Calculated properties

crystal & symmetry & method & bulk modulus [GPa] \\
\hline
BaBi$_{2}$Se$_{4}$ & #63 & r²SCAN+rVV10 & 52 \\
CsNb$_{4}$Br$_{11}$ & #51 & r²SCAN+rVV10 & 29 \\
CoPdPt & Cmcm & DFT-r2SCAN & 213 \\
TlSbTe$_{2}$ & #166 & r²SCAN+rVV10 & 36 \\
Tb$_{2}$Au$_{2}$In & #127 & DFT-r2SCAN & 90 \\
NiAs-type IrSb & - & DFT-r2SCAN & 178 \\
Cd$_{3}$TeO$_{6}$ & #148 & DFT-r2SCAN & 126 \\
CoNi15 & P4/mmm & DFT-r2SCAN & 217 \\
BaMo(BO$_{3}$)$_{2}$ & #2 & r²SCAN+U & 103 \\
Y$_{6}$Bi$_{3}$As$_{2}$Te & #12 & r²SCAN+rVV10 & 69 \\
Cu$_{2}$CdSiSe$_{4}$ & #31 & DFT-r2SCAN & 66 \\
BaPt$_{4}$Ga$_{6}$ & #187 & DFT-r2SCAN & 126 \\
Ti4Ni2O & Fd-3m & DFT-r2SCAN & 171 \\
LaFe$_{3}$Al$_{2}$ & #191 & DFT-r2SCAN & 95 \\
Ca$_{2}$NiIrN$_{2}$ & #136 & DFT-r2SCAN & 122 \\
LuIn$_{3}$ & #221 & DFT-r2SCAN & 62 \\